Computed values

crystal & space group & method & mixing enthalpy with respect to Pbcn In2O3 and Pbcn Sc2O3 [meV atom⁻¹] \\
\hline
Sc3InO6 & Pc & DFT-PBE & 11.29 \\